First-principles data

[r²SCAN] Mg6Pd2Bi (Immm): ε″ (interband, 0.5 eV) = 96, ε″ (interband, 0.75 eV) = 68, ε″ (interband, 1 eV) = 52, ε″ (interband, 1.25 eV) = 40, ε″ (interband, 1.5 eV) = 27, ε″ (interband, 2 eV) = 17
[r²SCAN] silver fluoride (Ag₅F₆) (C2/m): d_NN(Ag–F) = 2.26 Å